Crystal; Space group; System; Theory; Remark; Result
tetragonal rutile SnO2; -; -; DFT-r2SCAN; doubtful: it includes the strain energy of another functional's geometry; energy relative to the Pa-3 structure -97.79 meV/atom
TaNbO5; P21/m; +1.2% uniaxial strain along [010]; DFT-PBE; doubtful; electron effective mass 0.42 m_e
MgS2; #166; shear strain of +1.5% between the [0001] and [1-100] directions; DFT-PBEsol; -; "mean distance to the nearest neighbour 2.250 Å; shortest distance from Mg to its first shell of neighbours 2.574 Å; longest distance from Mg to its first shell of neighbours 2.588 Å"
TlCoO2; #33; -; PBE+U; -; largest spin moment on one atom 2.630 μB